Relaxed structures from a DFT study of interstitial H at the (110) twin boundary in monoclinic HfO2

They can include metastable forms and reference structures, such as a clean host or a free molecule. Learned potentials proposed many of the starting structures, and made any amorphous part.

A periodic cell (HHf108O216, charge +1), relaxed in r2SCAN:
325
Lattice="9.7484 7.2311 0 -6.1364 7.2311 0 0 0 32.7046" pbc="T T T"
Hf -3.839 6.618 0.106
Hf 1.455 6.619 0.106
Hf 6.75 6.619 0.106
O 1.271 1.091 0.359
O 0.43 8.323 0.359
O 5.725 8.322 0.359
O -0.043 6.269 1.75
Hf -0.349 0.793 1.799
O -2.696 6.319 1.791
O 2.599 6.32 1.791
O 5.251 6.269 1.75
O 7.894 6.318 1.79
Hf -1.191 8.025 1.8
Hf 4.104 8.025 1.8
O 4.41 13.5 1.75
O -0.08 2.911 1.877
O 2.515 3.128 1.876
O -0.923 10.142 1.879
O 4.373 10.142 1.879
O 1.673 10.36 1.878
O 6.968 10.36 1.877
Hf -1.293 4.586 1.979
Hf 4.002 4.586 1.979
Hf 3.16 11.816 1.98
O 1.227 1.049 3.26
O 0.386 8.28 3.261
O 5.68 8.28 3.26
Hf -3.895 6.547 3.467
Hf 1.4 6.547 3.467
Hf 6.694 6.546 3.465
Hf 1.429 3.054 3.598
O -2.218 7.895 3.639
O 3.076 7.896 3.639
O 8.371 7.896 3.637
Hf 0.588 10.284 3.602
Hf 5.882 10.285 3.601
O -2.419 4.755 3.804
O 0.204 4.753 3.776
O 2.876 4.754 3.803
O 5.499 4.752 3.776
O 2.035 11.985 3.804
O 4.657 11.983 3.777
O 0.028 2.607 5.294
O 2.67 2.658 5.262
O -0.813 9.837 5.298
O 4.481 9.837 5.298
O 1.827 9.889 5.266
O 7.123 9.889 5.265
Hf -1.171 4.37 5.495
Hf 4.125 4.369 5.495
O -3.735 6.871 5.465
O 1.56 6.871 5.465
O 6.855 6.871 5.463
Hf 3.282 11.6 5.497
Hf -2.066 8.161 5.669
Hf 3.228 8.162 5.668
Hf 8.524 8.162 5.665
O -1.09 6.391 5.897
O 4.204 6.391 5.897
O 3.362 13.622 5.898
O 0.536 4.618 6.764
O 5.831 4.618 6.765
O 4.988 11.849 6.767
Hf 1.474 2.836 7.02
Hf 0.63 10.067 7.032
Hf 5.925 10.068 7.029
Hf -4.714 6.625 7.228
Hf 0.581 6.626 7.227
Hf 5.876 6.625 7.223
O -2.104 4.083 7.296
O 3.197 4.078 7.296
O 2.351 11.308 7.299
O 0.21 1.157 7.424
O -0.633 8.387 7.431
O 4.662 8.386 7.428
O -3.276 8.348 7.469
O 2.018 8.347 7.469
O 7.313 8.347 7.466
O -0.792 6.145 8.923
O 4.504 6.142 8.925
O -3.441 6.198 8.888
O 1.856 6.196 8.885
O 7.15 6.193 8.879
O 3.66 13.375 8.921
O 1.516 3.25 9.034
O 0.667 10.477 9.05
O 5.965 10.478 9.046
Hf -2.006 7.913 9.129
Hf 3.29 7.914 9.126
Hf 8.584 7.91 9.118
Hf -2.064 4.478 9.307
Hf 3.237 4.475 9.311
Hf 2.393 11.705 9.311
O -1.131 2.688 9.587
O -1.978 9.916 9.608
O 3.319 9.917 9.6
O 0.56 0.93 10.38
O -0.286 8.159 10.393
O 5.01 8.159 10.386
Hf -4.646 6.38 10.674
Hf 0.651 6.377 10.668
Hf 5.942 6.374 10.661
Hf 0.596 2.937 10.803
Hf -0.247 10.163 10.838
Hf 5.047 10.165 10.833
O -2.926 7.606 10.931
O 2.365 7.611 10.925
O 7.658 7.61 10.914
O 2.031 4.65 11.094
O -3.265 4.653 11.096
O -0.614 4.702 11.055
O 4.679 4.702 11.069
O 1.188 11.882 11.094
O 3.84 11.938 11.058
O -0.771 2.466 12.527
O 1.864 2.495 12.488
O 1.018 9.729 12.514
O 3.676 9.713 12.547
O 6.32 9.733 12.505
O -1.624 9.706 12.574
Hf -1.988 4.225 12.73
Hf 3.307 4.239 12.748
O 0.712 6.74 12.701
O 6.003 6.746 12.69
O -4.585 6.755 12.707
Hf 2.465 11.465 12.737
Hf -2.863 7.985 12.941
Hf 2.419 8.008 12.931
Hf 7.713 7.99 12.92
O -1.901 6.227 13.185
O 3.375 6.242 13.19
O 2.541 13.47 13.176
Hf 0.651 2.657 14.181
O -0.345 4.413 14.152
O 4.92 4.455 14.167
O 4.094 11.683 14.155
Hf -0.195 9.927 14.289
Hf 5.11 9.932 14.281
O -2.999 4.017 14.481
O 2.267 3.996 14.504
Hf -0.231 6.464 14.519
Hf 5.055 6.503 14.513
O 1.435 11.259 14.481
Hf 4.205 13.719 14.533
O -0.591 1.031 14.653
O -4.053 8.199 14.713
O -1.415 8.233 14.694
O 1.223 8.189 14.71
O 6.526 8.193 14.69
O 3.864 8.273 14.664
O -1.696 6.066 16.095
O 3.578 6.182 16.09
O 2.708 13.376 16.102
O 0.957 6.13 16.264
O -4.375 6.197 16.279
O 6.191 6.204 16.28
Hf 7.703 7.812 16.35
O 5.372 10.129 16.334
O 0.031 10.162 16.329
O 0.893 2.76 16.358
Hf 2.599 4.458 16.449
Hf -2.81 7.74 16.366
Hf 2.424 7.853 16.353
Hf -2.721 4.266 16.466
Hf 1.716 11.553 16.461
H 1.749 2.325 16.554
O -1.674 2.572 16.716
O 3.462 2.575 16.708
O 2.744 9.827 16.702
O 1.41 4.494 18.13
O 4.064 4.618 18.083
O -1.192 7.962 18.096
Hf -0.94 10.091 18.141
O 3.227 11.838 18.116
O -0.34 0.741 18.241
O -1.238 4.594 18.157
O -3.774 7.737 18.198
O 1.507 7.732 18.19
O 6.819 7.75 18.209
O 4.108 7.976 18.178
Hf 4.38 10.094 18.155
O 0.574 11.788 18.157
O 5.874 11.78 18.154
Hf -0.135 2.847 18.271
Hf -5.265 6.285 18.291
Hf 0.023 6.278 18.283
Hf 5.334 6.3 18.299
O -1.677 2.589 19.645
O -2.507 9.823 19.589
O 2.793 9.813 19.593
Hf -2.697 4.347 19.844
Hf 2.614 4.325 19.827
Hf 1.782 11.544 19.822
Hf 2.58 7.817 19.947
O 0.946 2.963 20.016
Hf -2.733 7.83 19.968
Hf 7.871 7.795 19.975
O 0.097 10.184 19.967
O 5.396 10.208 19.992
O -4.169 6.128 20.133
O 1.123 6.11 20.109
O 3.804 6.126 20.096
O 6.422 6.135 20.135
O -1.491 6.163 20.093
O 2.959 13.347 20.125
O -0.462 1.034 21.642
O -3.945 8.214 21.611
O 1.349 8.201 21.595
O 6.643 8.214 21.617
O -1.307 8.271 21.631
O 3.989 8.265 21.626
O -2.853 4.029 21.827
O 2.455 4.011 21.814
Hf -0.106 6.506 21.841
O 1.612 11.233 21.808
Hf -5.404 6.499 21.854
Hf 5.188 6.506 21.852
Hf -0.052 9.942 22.018
Hf 5.245 9.939 22.032
Hf 0.792 2.708 22.057
O -0.192 4.48 22.215
O 5.107 4.479 22.214
O 4.261 11.709 22.226
O -1.797 6.257 23.102
O 3.494 6.253 23.103
O 2.647 13.482 23.107
Hf -2.736 8.034 23.39
Hf 2.552 8.034 23.381
Hf 7.848 8.034 23.392
Hf -1.843 4.249 23.59
Hf 3.455 4.247 23.587
O -4.458 6.792 23.64
O 0.836 6.789 23.632
O 6.131 6.789 23.64
Hf 2.608 11.472 23.583
O -0.627 2.489 23.768
O 2.018 2.525 23.815
O -1.469 9.718 23.761
O 3.825 9.713 23.761
O 1.172 9.752 23.8
O 6.472 9.757 23.811
O -3.109 4.681 25.229
O 2.187 4.678 25.228
O 1.344 11.906 25.226
O -0.459 4.729 25.257
O 4.836 4.728 25.255
O 3.993 11.958 25.255
O -2.765 7.63 25.389
O 2.528 7.631 25.384
O 7.823 7.631 25.391
Hf 0.757 2.962 25.495
Hf -0.085 10.191 25.483
Hf 5.209 10.191 25.487
Hf -4.486 6.395 25.667
Hf 0.811 6.397 25.664
Hf 6.104 6.395 25.668
O 0.725 0.956 25.933
O -0.117 8.186 25.929
O 5.178 8.185 25.932
O -0.958 2.714 26.73
O -1.799 9.944 26.724
O 3.494 9.943 26.725
Hf -1.893 4.498 27.033
Hf 3.404 4.496 27.032
Hf 2.561 11.726 27.03
Hf -1.834 7.939 27.189
Hf 3.459 7.938 27.186
Hf 8.755 7.938 27.19
O 1.695 3.259 27.268
O 0.851 10.488 27.264
O 6.147 10.489 27.265
O -3.269 6.224 27.434
O -0.623 6.171 27.394
O 2.026 6.224 27.431
O 4.671 6.17 27.394
O 7.321 6.222 27.434
O 3.829 13.401 27.394
O 0.386 1.164 28.888
O -3.091 8.373 28.852
O -0.455 8.395 28.887
O 2.204 8.372 28.851
O 4.839 8.394 28.886
O 7.498 8.372 28.852
O -1.936 4.133 29.045
O 3.36 4.132 29.045
O 2.519 11.362 29.043
Hf -4.539 6.642 29.093
Hf 0.756 6.642 29.092
Hf 6.05 6.642 29.093
Hf 1.648 2.872 29.287
Hf 0.806 10.103 29.283
Hf 6.1 10.103 29.285
O 0.686 4.634 29.502
O 5.981 4.634 29.502
O 5.139 11.865 29.502
O -0.86 6.429 30.513
O 4.435 6.429 30.514
O 3.592 13.66 30.513
Hf -1.882 8.182 30.638
Hf 3.412 8.182 30.637
Hf 8.707 8.182 30.638
O -3.514 6.862 30.826
O 1.781 6.862 30.826
O 7.075 6.862 30.826
Hf -0.946 4.381 30.883
Hf 4.349 4.381 30.884
Hf 3.507 11.612 30.883
O 0.222 2.611 31.014
O 2.852 2.684 31.031
O -0.619 9.842 31.013
O 4.676 9.841 31.013
O 2.01 9.915 31.029
O 7.305 9.915 31.029
O 0.609 4.757 32.39
O 5.904 4.756 32.391
O 5.063 11.987 32.389
Hf 1.692 3.077 32.698
O -2.024 4.607 32.667
O 3.27 4.607 32.667
O -2.175 7.984 32.686
O 3.119 7.985 32.686
O 8.414 7.985 32.686
Hf 0.852 10.308 32.698
Hf 6.146 10.308 32.698
O 2.43 11.837 32.667

A periodic cell (HHf108O216, charge +1), relaxed in r2SCAN:
325
Lattice="9.7484 7.2311 0 -6.1364 7.2311 0 0 0 32.7046" pbc="T T T"
O -2.228 8.027 0.007
O 3.067 8.027 0.007
O 8.362 8.028 0.007
Hf -3.881 6.641 0.097
Hf 1.414 6.641 0.098
Hf 6.709 6.642 0.098
O 1.217 1.099 0.371
O 0.376 8.33 0.371
O 5.67 8.331 0.371
O -0.079 6.219 1.734
O 5.216 6.219 1.734
O 4.375 13.451 1.734
Hf -0.391 0.752 1.826
O -2.738 6.282 1.764
O 2.557 6.282 1.765
O 7.852 6.282 1.763
Hf -1.232 7.983 1.826
Hf 4.062 7.983 1.827
O 2.372 3.182 1.886
O 1.531 10.412 1.886
O 6.825 10.413 1.887
Hf -1.348 4.551 2.039
Hf 3.947 4.551 2.038
Hf 3.106 11.781 2.038
O -0.238 2.836 2.057
O -1.079 10.067 2.056
O 4.215 10.066 2.057
O 1.207 1.009 3.251
O 0.366 8.24 3.251
O 5.66 8.24 3.251
Hf -3.943 6.493 3.466
Hf 1.352 6.493 3.468
Hf 6.647 6.493 3.465
Hf 1.33 3.019 3.617
Hf 5.784 10.249 3.619
Hf 0.489 10.25 3.616
O -2.246 7.799 3.666
O 3.048 7.798 3.668
O 8.342 7.8 3.665
O -2.512 4.734 3.846
O 0.115 4.747 3.814
O 2.782 4.733 3.845
O 5.41 4.747 3.812
O 1.941 11.963 3.844
O 4.569 11.976 3.812
O -0.051 2.561 5.313
O 2.596 2.611 5.277
O -0.892 9.791 5.311
O 1.755 9.84 5.276
O 4.403 9.789 5.316
O 7.05 9.841 5.277
Hf -1.255 4.327 5.519
Hf 4.041 4.326 5.515
O -3.841 6.857 5.468
O 1.452 6.854 5.473
O 6.748 6.854 5.469
Hf 3.201 11.557 5.516
Hf -2.151 8.117 5.685
Hf 3.142 8.116 5.688
Hf 8.438 8.118 5.685
O -1.199 6.338 5.96
O 4.095 6.337 5.958
O 3.253 13.569 5.953
O 0.466 4.576 6.777
O 5.762 4.575 6.77
O 4.921 11.808 6.767
Hf 1.389 2.785 7.035
Hf 0.552 10.018 7.033
Hf 5.844 10.019 7.039
Hf -4.798 6.581 7.236
Hf 0.497 6.581 7.245
Hf 5.793 6.579 7.236
O -2.176 4.017 7.319
O 3.118 4.02 7.318
O 2.283 11.246 7.319
O 0.122 1.117 7.445
O -0.716 8.35 7.445
O -3.362 8.304 7.491
O 1.93 8.301 7.493
O 4.574 8.345 7.452
O 7.223 8.303 7.488
O -3.52 6.146 8.891
O -0.875 6.099 8.945
O 4.424 6.091 8.949
O 7.07 6.146 8.893
O 1.775 6.152 8.912
O 3.577 13.331 8.932
O 0.576 10.447 9.048
O 1.419 3.203 9.053
Hf -2.085 7.863 9.13
Hf 3.21 7.866 9.135
Hf 8.495 7.862 9.133
O 5.866 10.445 9.052
Hf -2.148 4.432 9.321
Hf 3.141 4.43 9.312
Hf 2.308 11.665 9.319
O -1.23 2.636 9.62
O -2.063 9.872 9.631
O 3.212 9.863 9.636
O 0.463 0.878 10.403
O -0.337 8.118 10.385
O 4.933 8.124 10.388
Hf -4.731 6.33 10.676
Hf 0.568 6.326 10.705
Hf 5.853 6.335 10.679
Hf 0.498 2.88 10.833
Hf -0.324 10.117 10.823
Hf 4.963 10.125 10.84
O -3.014 7.561 10.922
O 7.557 7.564 10.931
O 2.325 7.525 10.969
O -3.348 4.601 11.104
O 1.944 4.583 11.112
O -0.693 4.656 11.072
O 4.58 4.657 11.097
O 1.093 11.839 11.106
O 3.751 11.899 11.059
O 1.787 2.434 12.509
O -1.684 9.61 12.541
O 0.941 9.689 12.518
O 6.22 9.687 12.521
O -0.86 2.434 12.56
O 3.586 9.709 12.553
Hf 3.237 4.033 12.676
Hf -2.069 4.18 12.743
O -4.67 6.675 12.708
O 0.615 6.728 12.722
O 5.851 6.709 12.707
Hf 2.385 11.464 12.744
Hf -2.959 7.906 12.933
Hf 7.622 7.973 12.93
Hf 2.294 8.084 12.914
O -1.987 6.178 13.166
O 2.448 13.448 13.164
O 3.152 6.126 13.284
H 2.618 5.843 14.054
O -0.452 4.397 14.206
O 4.832 4.392 14.152
O 3.99 11.637 14.211
Hf 0.58 2.653 14.306
Hf -0.263 9.891 14.329
Hf 5.033 9.894 14.31
O -3.089 3.978 14.483
O 2.216 3.995 14.457
O 1.353 11.226 14.478
Hf 5.001 6.449 14.585
Hf -0.367 6.458 14.558
O 3.793 8.193 14.611
Hf 4.097 13.693 14.554
O -0.672 0.999 14.674
O 6.454 8.145 14.688
O -4.148 8.152 14.672
O -1.519 8.219 14.675
O 1.158 8.175 14.692
O -1.926 6.084 16.038
O 3.355 6.068 15.963
O 2.529 13.319 16.032
O 0.949 2.827 16.345
O -4.592 6.275 16.336
O 0.712 6.279 16.33
O 6.009 6.26 16.343
Hf -2.996 7.763 16.341
Hf 2.319 7.771 16.357
Hf 7.617 7.777 16.357
O 5.401 10.046 16.35
O 0.094 10.075 16.354
Hf -2.693 4.2 16.46
Hf 2.599 4.182 16.465
Hf 1.762 11.44 16.459
O -1.653 2.513 16.712
O -2.501 9.734 16.708
O 2.798 9.742 16.683
O -3.83 4.529 18.133
O 1.465 4.529 18.132
O -1.186 4.578 18.092
O 4.102 4.588 18.075
O 0.628 11.767 18.14
O 3.269 11.802 18.087
Hf -0.038 2.821 18.175
O -3.73 7.703 18.25
O 1.562 7.705 18.246
O 4.152 7.925 18.233
Hf 4.418 10.045 18.169
Hf -0.881 10.053 18.18
O -0.292 0.709 18.26
O 6.852 7.706 18.254
O -1.123 7.947 18.28
Hf -5.229 6.257 18.376
Hf 0.061 6.26 18.374
Hf 5.366 6.253 18.401
O -1.609 2.568 19.608
O -2.455 9.805 19.605
O 2.841 9.791 19.597
Hf -2.621 4.307 19.821
Hf 2.67 4.309 19.824
Hf 1.839 11.535 19.823
O 0.999 2.968 19.995
Hf -2.625 7.792 19.967
Hf 2.667 7.789 19.968
Hf 7.966 7.793 19.97
O 0.157 10.201 19.996
O 5.451 10.191 19.99
O -1.396 6.085 20.129
O 3.906 6.087 20.125
O 3.06 13.316 20.125
O -4.063 6.082 20.173
O 1.231 6.083 20.17
O 6.53 6.081 20.184
O -0.379 1.013 21.641
O -3.866 8.198 21.617
O -1.221 8.246 21.641
O 1.429 8.195 21.616
O 4.073 8.243 21.639
O 6.724 8.197 21.62
O -2.747 3.974 21.813
O 2.548 3.979 21.815
O 1.712 11.201 21.814
Hf -5.31 6.481 21.869
Hf -0.018 6.482 21.868
Hf 5.28 6.483 21.877
Hf 0.877 2.688 22.035
Hf 0.035 9.919 22.035
Hf 5.33 9.918 22.033
O -0.092 4.463 22.253
O 5.205 4.463 22.256
O 4.363 11.693 22.252
O -1.724 6.233 23.111
O 3.572 6.234 23.113
O 2.729 13.464 23.11
Hf -2.658 8.019 23.39
Hf 2.636 8.019 23.39
Hf 7.934 8.018 23.392
Hf -1.762 4.225 23.585
Hf 3.533 4.225 23.587
Hf 2.693 11.456 23.586
O -4.375 6.776 23.651
O 0.919 6.777 23.65
O 6.216 6.777 23.654
O -0.545 2.463 23.772
O 2.101 2.506 23.816
O -1.387 9.695 23.773
O 1.259 9.736 23.817
O 3.909 9.693 23.771
O 6.554 9.736 23.817
O -3.027 4.662 25.23
O 2.268 4.662 25.231
O 1.427 11.893 25.23
O -0.379 4.709 25.265
O 4.916 4.71 25.266
O 4.075 11.94 25.265
O -2.684 7.615 25.395
O 2.61 7.615 25.395
O 7.906 7.615 25.396
Hf 0.837 2.942 25.483
Hf -0.004 10.174 25.483
Hf 5.291 10.173 25.482
Hf -4.402 6.378 25.673
Hf 0.892 6.378 25.673
Hf 6.188 6.377 25.676
O 0.805 0.936 25.936
O -0.036 8.168 25.936
O 5.259 8.167 25.937
O -0.865 2.698 26.745
O -1.707 9.929 26.745
O 3.588 9.929 26.745
Hf -1.806 4.48 27.028
Hf 3.488 4.48 27.028
Hf 2.647 11.711 27.028
Hf -1.752 7.92 27.189
Hf 3.543 7.92 27.189
Hf 8.839 7.92 27.19
O 1.789 3.227 27.255
O 0.948 10.458 27.255
O 6.243 10.458 27.255
O -3.189 6.205 27.438
O -0.542 6.154 27.401
O 2.106 6.205 27.437
O 4.752 6.154 27.402
O 7.401 6.204 27.439
O 3.911 13.385 27.401
O 0.466 1.13 28.895
O -3.006 8.342 28.86
O 2.289 8.342 28.859
O 7.584 8.342 28.86
O -0.375 8.361 28.895
O 4.92 8.362 28.895
O -1.868 4.138 29.045
O 3.427 4.138 29.045
O 2.586 11.369 29.045
Hf -4.456 6.623 29.093
Hf 0.839 6.623 29.093
Hf 6.134 6.623 29.094
Hf 1.721 2.856 29.262
Hf 0.88 10.087 29.261
Hf 6.175 10.087 29.262
O 0.752 4.614 29.484
O 6.047 4.614 29.484
O 5.205 11.845 29.484
O -0.755 6.422 30.584
O 4.54 6.422 30.585
O 3.699 13.653 30.585
Hf -1.815 8.157 30.653
Hf 3.479 8.158 30.654
Hf 8.775 8.158 30.654
O -3.429 6.826 30.831
O 1.866 6.827 30.831
O 7.161 6.826 30.831
Hf -0.86 4.357 30.882
Hf 4.435 4.356 30.882
Hf 3.594 11.588 30.882
O 0.3 2.589 30.998
O 2.933 2.658 30.983
O -0.542 9.82 30.998
O 4.753 9.82 30.999
O 2.092 9.889 30.983
O 7.387 9.889 30.983
O 0.734 4.725 32.361
O 6.028 4.725 32.361
O 5.187 11.956 32.362
Hf 1.79 3.045 32.64
Hf 0.949 10.276 32.64
Hf 6.244 10.276 32.641
O -1.876 4.475 32.694
O 3.418 4.477 32.693
O 2.577 11.707 32.693

A periodic cell (HHf108O216, charge +1), relaxed in r2SCAN:
325
Lattice="9.7484 7.2311 0 -6.1364 7.2311 0 0 0 32.7046" pbc="T T T"
Hf -3.852 6.584 0.093
Hf 1.443 6.584 0.093
Hf 6.737 6.585 0.093
O 1.256 1.055 0.346
O 0.415 8.286 0.346
O 5.71 8.287 0.347
O -0.056 6.232 1.737
O 5.239 6.233 1.737
O 4.397 13.463 1.737
Hf -0.362 0.756 1.788
O -2.709 6.281 1.776
O 2.586 6.282 1.776
O 7.881 6.282 1.776
Hf -1.204 7.987 1.788
Hf 4.091 7.989 1.788
O -0.096 2.873 1.873
O 2.502 3.091 1.865
O -0.937 10.104 1.873
O 4.357 10.104 1.875
O 1.66 10.322 1.865
O 6.954 10.323 1.868
Hf -1.306 4.549 1.97
Hf 3.99 4.549 1.964
Hf 3.149 11.78 1.969
O 1.214 1.011 3.247
O 0.373 8.242 3.247
O 5.667 8.243 3.249
Hf -3.909 6.509 3.452
Hf 1.386 6.509 3.452
Hf 6.681 6.51 3.451
Hf 1.412 3.016 3.583
O -2.232 7.856 3.624
O 3.062 7.857 3.625
O 8.357 7.858 3.625
Hf 0.572 10.247 3.584
Hf 5.866 10.248 3.588
O -2.436 4.72 3.793
O 0.187 4.717 3.765
O 2.86 4.72 3.788
O 5.484 4.718 3.762
O 4.641 11.949 3.765
O 2.018 11.951 3.791
O 2.653 2.619 5.245
O 1.813 9.853 5.248
O 0.011 2.569 5.282
O -0.83 9.801 5.278
O 4.465 9.801 5.284
O 7.107 9.853 5.252
O 1.542 6.836 5.45
O 6.838 6.836 5.449
Hf -1.189 4.333 5.482
Hf 4.111 4.333 5.469
O -3.754 6.838 5.45
Hf 3.267 11.564 5.48
Hf -2.085 8.126 5.652
Hf 3.211 8.126 5.653
Hf 8.505 8.125 5.653
O -1.112 6.354 5.886
O 4.186 6.353 5.883
O 3.344 13.585 5.887
O 0.519 4.582 6.748
O 5.814 4.582 6.746
O 4.976 11.815 6.748
Hf 1.448 2.796 7.004
Hf 0.615 10.031 7.008
Hf 5.908 10.032 7.016
Hf -4.731 6.588 7.214
Hf 0.562 6.591 7.211
Hf 5.859 6.589 7.209
O -2.116 4.039 7.285
O 3.174 4.038 7.268
O 2.34 11.27 7.282
O 0.189 1.12 7.412
O -0.653 8.354 7.409
O 4.644 8.35 7.412
O -3.296 8.313 7.454
O 1.999 8.316 7.452
O 7.294 8.314 7.455
O -0.811 6.107 8.908
O 4.489 6.103 8.905
O -3.456 6.163 8.872
O 1.841 6.164 8.859
O 7.14 6.16 8.861
O 3.647 13.341 8.91
O 1.488 3.21 9.021
O 0.65 10.452 9.021
O 5.94 10.455 9.03
Hf -2.024 7.878 9.104
Hf 3.273 7.877 9.107
Hf 8.569 7.877 9.107
Hf -2.078 4.439 9.294
Hf 3.213 4.438 9.258
Hf 2.379 11.671 9.292
O -1.158 2.647 9.595
O -1.996 9.883 9.59
O 3.29 9.876 9.597
O -0.278 8.13 10.336
O 5.008 8.13 10.343
O 0.547 0.896 10.368
Hf 5.934 6.35 10.644
Hf -4.663 6.343 10.66
Hf 0.634 6.345 10.657
Hf 0.58 2.896 10.816
Hf -0.246 10.114 10.807
Hf 5.034 10.126 10.822
O 2.376 7.543 10.919
O -2.935 7.567 10.913
O 7.645 7.563 10.906
O -0.621 4.665 11.042
O 4.666 4.665 11.034
O 3.829 11.899 11.04
O -3.273 4.618 11.088
O 2.019 4.623 11.05
O 1.171 11.842 11.078
O -0.799 2.42 12.543
O 1.844 2.504 12.5
O -1.624 9.649 12.512
O 1.023 9.678 12.479
O 3.667 9.659 12.532
O 6.303 9.692 12.482
Hf 3.347 4.205 12.608
Hf -1.987 4.193 12.71
O -4.62 6.737 12.69
O 5.935 6.736 12.665
O 0.651 6.761 12.671
Hf 2.464 11.421 12.714
Hf -2.895 7.948 12.918
Hf 2.394 7.958 12.921
Hf 7.677 7.952 12.914
O 3.279 6.139 13.214
O -1.942 6.188 13.186
O 2.502 13.424 13.165
O 4.984 4.417 14.049
O -0.228 4.433 14.065
O 4.123 11.648 14.108
Hf 0.593 2.596 14.278
Hf -0.177 9.881 14.252
Hf 5.104 9.874 14.267
O 2.522 3.705 14.548
O -2.949 3.922 14.474
Hf 5.007 6.437 14.518
Hf -0.283 6.459 14.529
O 1.478 11.162 14.47
Hf 4.164 13.669 14.528
O 3.833 8.214 14.647
O -0.63 0.987 14.67
O 1.193 8.135 14.704
O 6.492 8.138 14.68
O -4.095 8.176 14.697
O -1.474 8.249 14.665
H 3.087 2.967 14.861
O -1.805 6.07 16.038
O 3.471 6.064 16.02
O 2.619 13.3 16.032
O 0.851 2.966 16.31
O 0.873 6.103 16.286
O -4.47 6.2 16.295
O 6.095 6.192 16.297
O 0.028 10.125 16.305
O 5.343 10.111 16.312
Hf -2.911 7.75 16.377
Hf 7.655 7.747 16.356
Hf 2.389 7.764 16.355
Hf -2.729 4.228 16.462
Hf 1.713 11.466 16.455
Hf 2.5 4.352 16.588
O -1.725 2.507 16.719
O 2.732 9.75 16.705
O -2.614 9.788 16.696
O -1.245 4.559 18.1
O 4.019 4.581 18.108
O -1.213 7.934 18.128
Hf 4.366 10.045 18.139
Hf -0.948 10.054 18.127
O 0.554 11.747 18.144
O 5.862 11.746 18.146
O 3.212 11.794 18.092
O -0.362 0.686 18.173
Hf -0.1 2.8 18.155
O 1.373 4.518 18.233
O -3.8 7.711 18.226
O 1.494 7.682 18.204
O 6.791 7.704 18.223
O 4.086 7.916 18.155
Hf -5.276 6.242 18.328
Hf -0.006 6.25 18.347
Hf 5.319 6.253 18.332
O -1.663 2.548 19.604
O -2.503 9.788 19.601
O 2.79 9.778 19.588
Hf -2.684 4.283 19.82
Hf 1.77 11.51 19.814
Hf 2.614 4.278 19.874
O 0.947 2.905 20.001
Hf -2.726 7.79 19.969
Hf 2.575 7.783 19.957
Hf 7.879 7.777 19.962
O 0.097 10.152 19.965
O 5.397 10.158 19.976
O -4.155 6.084 20.148
O -1.48 6.11 20.08
O 3.811 6.096 20.109
O 6.434 6.082 20.146
O 2.975 13.319 20.099
O 1.129 6.103 20.161
O -0.464 0.991 21.637
O -3.944 8.178 21.614
O -1.304 8.23 21.631
O 1.353 8.188 21.611
O 3.991 8.229 21.628
O 6.646 8.177 21.607
O -2.841 3.975 21.807
O 2.443 3.976 21.839
O 1.614 11.201 21.802
Hf -5.398 6.462 21.855
Hf -0.104 6.472 21.862
Hf 5.191 6.468 21.853
Hf 0.783 2.667 22.037
Hf -0.049 9.906 22.015
Hf 5.247 9.903 22.02
O -0.194 4.444 22.217
O 5.1 4.441 22.211
O 4.265 11.671 22.22
O -1.807 6.218 23.101
O 3.495 6.218 23.109
O 2.648 13.444 23.102
Hf -2.741 8.002 23.39
Hf 2.557 8.002 23.384
Hf 7.848 7.997 23.384
Hf -1.846 4.209 23.58
Hf 3.457 4.21 23.598
O -4.46 6.755 23.639
O 0.839 6.755 23.638
O 6.134 6.752 23.637
Hf 2.607 11.437 23.579
O -0.631 2.449 23.762
O 2.016 2.484 23.816
O -1.468 9.681 23.761
O 1.174 9.723 23.802
O 3.825 9.679 23.759
O 6.469 9.72 23.802
O -3.11 4.642 25.223
O 2.186 4.644 25.228
O 1.345 11.873 25.223
O -0.461 4.692 25.252
O 4.837 4.692 25.255
O 3.992 11.922 25.251
O -2.768 7.594 25.388
O 2.525 7.598 25.387
O 7.822 7.596 25.386
Hf 0.755 2.924 25.485
Hf -0.083 10.154 25.48
Hf 5.209 10.156 25.479
Hf -4.488 6.358 25.665
Hf 0.809 6.359 25.667
Hf 6.105 6.36 25.665
O 0.723 0.918 25.93
O -0.119 8.149 25.927
O 5.176 8.149 25.926
O -0.958 2.678 26.726
O -1.799 9.909 26.724
O 3.497 9.909 26.724
Hf -1.894 4.46 27.024
Hf 3.403 4.46 27.029
Hf 2.561 11.691 27.023
Hf -1.836 7.903 27.184
Hf 3.459 7.903 27.182
Hf 8.754 7.902 27.183
O 1.695 3.22 27.261
O 0.854 10.45 27.258
O 6.148 10.451 27.257
O -0.625 6.135 27.39
O 4.67 6.135 27.39
O -3.27 6.186 27.43
O 2.025 6.187 27.43
O 7.32 6.187 27.429
O 3.828 13.365 27.39
O -3.093 8.337 28.847
O 2.202 8.337 28.846
O 7.496 8.336 28.846
O 0.384 1.126 28.882
O -0.457 8.357 28.882
O 4.838 8.357 28.882
O -1.941 4.1 29.038
O 3.354 4.099 29.041
O 2.513 11.331 29.038
Hf -4.541 6.605 29.086
Hf 0.754 6.606 29.086
Hf 6.049 6.606 29.086
Hf 1.643 2.836 29.277
Hf 0.803 10.068 29.275
Hf 6.097 10.068 29.275
O 0.681 4.598 29.492
O 5.975 4.598 29.491
O 5.134 11.829 29.492
O -0.857 6.396 30.515
O 4.439 6.396 30.515
O 3.597 13.627 30.515
Hf -1.885 8.146 30.63
Hf 3.41 8.147 30.63
Hf 8.704 8.146 30.63
O -3.511 6.819 30.816
O 1.784 6.82 30.816
O 7.079 6.819 30.816
Hf -0.951 4.346 30.874
Hf 4.345 4.346 30.875
Hf 3.503 11.576 30.874
O 0.217 2.576 31.005
O 2.847 2.646 31.02
O -0.624 9.807 31.005
O 4.671 9.807 31.004
O 2.006 9.877 31.018
O 7.3 9.878 31.018
O 0.607 4.719 32.38
O 5.901 4.718 32.383
O 5.061 11.95 32.381
Hf 1.687 3.039 32.684
O -2.025 4.564 32.659
O 3.269 4.566 32.657
O -2.19 7.955 32.678
O 3.105 7.956 32.678
O 8.399 7.956 32.678
Hf 0.848 10.27 32.684
Hf 6.143 10.27 32.684
O 2.428 11.796 32.658
